near-interfacial H_i defect in the a-SiO2/single-layer MoS2 heterostructure, site in a-SiO2 at 7.7 Å from interface no. 2, bound to 1 O in the +1 state and to 1 Si in the -1 state
functional: HSE06+D3(BJ)
remark: one site in one model; this method missed its lab check
1H isotropic hyperfine interaction at the main spin-bearing atom, charge state 0: 1460.7 MHz